DFT (PBEsol) run on AlB2-type HfB2 [P6/mmm], neutral H interstitial, 24-atom cell, Hf-rich finished: formation energy = 1.60 eV
DFT (PBEsol) run on Zr3TiC4 [No. 221], neutral zirconium vacancy (V_Zr), relative to the pure elements, supercell of 32 atoms finished: formation energy = 9.38 eV
DFT (PBEsol) run on Sc5AlN6 [No. 10], neutral nitrogen vacancy (V_N) (site 3 of 4), relative to the pure elements, supercell of 24 atoms finished: formation energy = 3.51 eV
PET-OMat-S (machine-learned potential) run on B2AlAsSb2 [No. 156], neutral aluminum vacancy (V_Al), relative to the pure elements, supercell of 24 atoms finished: formation energy = 2.26 eV
DFT (r2SCAN) run on NbW3S7Se [No. 156], neutral antisite sulfur on the tungsten sublattice (S_W) (site 3 of 3), relative to the pure elements, supercell of 36 atoms (remark: doubtful: it includes the strain energy of another functional's geometry) finished: formation energy = 5.87 eV
DFT (r2SCAN) run on AlB3P2As2 [No. 160], neutral antisite aluminum on the arsenic sublattice (Al_As) (4-fold site), relative to the pure elements, supercell of 32 atoms (remark: doubtful: it includes the strain energy of another functional's geometry) finished: formation energy = 1.97 eV
DFT (PBE) run on Mg2AsI [R3m], neutral Mg vacancy (4-fold site), 28-atom cell, from the pure elements finished: formation energy = 1.47 eV
SevenNet-l3i5 (machine-learned potential) run on MgZn5O6 [No. 156], neutral oxygen interstitial (O_i), relative to the pure elements, supercell of 36 atoms finished: formation energy = 1.87 eV
DFT (PBEsol) run on NbTi3Si3Ge [No. 6], neutral hydrogen interstitial defect (H_i), relative to the pure elements, supercell of 32 atoms finished: formation energy = 0.03 eV
r²SCAN+rVV10 run on HfTi7Si8 [No. 6], neutral silicon vacancy (V_Si) (site 3 of 8), relative to the pure elements, supercell of 32 atoms (remark: doubtful: it includes the strain energy of another functional's geometry) finished: formation energy = 2.74 eV
DFT-LDA run on Ta2O5 [Pbam], neutral O vacancy (site 1 of 3), 28-atom cell, Ta-rich finished: formation energy = 2.13 eV
DFT-LDA run on GeC [P-6m2], neutral C-on-Ge antisite, 36-atom cell, Ge-rich (remark: doubtful: it includes the strain energy of another functional's geometry) finished: formation energy = 1.69 eV
PBE+D3(BJ) run on Hg2Sb2Te5 [No. 164], neutral tellurium vacancy (V_Te) (next to 3 Sb), relative to the pure elements, supercell of 36 atoms finished: formation energy = 1.29 eV
DFT (r2SCAN) run on TaWMoSi6 [No. 42], neutral silicon vacancy (V_Si) (next to 1 Mo, 5 Si, 3 Ta and 1 W), relative to the pure elements, supercell of 27 atoms finished: formation energy = 2.84 eV
DFT-LDA run on Cd2SSe [No. 166], neutral cadmium interstitial (Cd_i), relative to the pure elements, supercell of 28 atoms (remark: doubtful: it includes the strain energy of another functional's geometry) finished: formation energy = 1.25 eV
LAK run on In2Al3As5 [No. 8], neutral arsenic vacancy (V_As) (site 1 of 5), relative to the pure elements, supercell of 30 atoms (remark: doubtful: it includes the strain energy of another functional's geometry) finished: formation energy = 4.50 eV
MACE-MPA-0 (machine-learned potential) run on Ga5AlP3As3 [P1], neutral As-on-P antisite (site 1 of 3), 36-atom cell, from the pure elements finished: formation energy = 0.15 eV
SCAN run on octalithium plumbate [No. 148], neutral lithium interstitial (Li_i), relative to the pure elements, supercell of 30 atoms (remark: doubtful: it includes the strain energy of another functional's geometry) finished: formation energy = -0.26 eV
MACE-MPA-0 (machine-learned potential) run on InGaAl2N4 [No. 6], neutral oxygen interstitial defect (O_i), relative to the pure elements, supercell of 32 atoms finished: formation energy = 0.17 eV
PET-MAD-S 1.6 (machine-learned potential) run on Ge5Si [No. 44], neutral antisite germanium on the silicon sublattice (Ge_Si), 54-atom supercell at -0.75% equibiaxial strain parallel to (001), Ge-rich growth conditions finished: formation energy = 0.03 eV
DFT (PBE) run on Ge3Si5 [No. 38], neutral germanium vacancy (V_Ge) (site 2 of 2), silicon-rich, 32 atoms/cell (remark: doubtful: it includes the strain energy of another functional's geometry) finished: formation energy = 2.37 eV
SevenNet-l3i5+D3(BJ) (machine-learned potential) run on Hf2ZrTiO8 [No. 6], neutral oxygen vacancy (V_O) (next to 1 Hf and 2 Zr), relative to the pure elements, supercell of 24 atoms finished: formation energy = 5.85 eV
DFT (PBE) run on NbSi3C4 [No. 156], neutral niobium interstitial (Nb_i), relative to the pure elements, supercell of 32 atoms finished: formation energy = 4.50 eV
SCAN run on platinum digermanide [No. 58], neutral platinum vacancy (V_Pt), germanium-rich, 24 atoms/cell (remark: doubtful: it includes the strain energy of another functional's geometry) finished: formation energy = 1.58 eV